| formula | space group | functional | result |
|---|---|---|---|
| tetragonal Sc2TiAlO6 | P4/mmm, No. 123 | DFT (PBE) | density 4.083 g/cm³; mean distance to the nearest neighbour 1.980 Å; lattice constant a 3.762 Å; lattice constant c 7.494 Å; mean distance from the Sc site to its 12 nearest neighbours 2.662 Å |
| trigonal InGa2BSb4 | P3m1, No. 156 | r2SCAN meta-GGA | density 5.656 g/cm³; mean distance to the nearest neighbour 2.545 Å; lattice constant a 4.238 Å; lattice constant c 14.20 Å; mean distance from the Sb site to its first shell of neighbours 2.597 Å |